Simulation summary

AlN, nearest-neighbor C_N–Hf_Al pair, charge -1, spin 1/2, about Cs symmetry, nucleus: N with 4 Al at 1.85 to 1.91 Å, 3.6 Å from the atom with the most spin by PBEsol on HSE06 geometries -> ¹⁴N isotropic hyperfine coupling constant 42.2 MHz, nitrogen-14 anisotropic hyperfine parameter (A∥ − a)/2 1.90 MHz, quadrupolar coupling constant C_Q for nitrogen-14 -0.09 MHz, net spin within the atom's Voronoi cell 0.061 electrons